Simulation summary

compound & symmetry & system & method & theoretical band gap [eV] \\
\hline
CaAgRhH6 & F-43m & +1.5% uniaxial strain along [001] & r2SCAN & 2.6 \\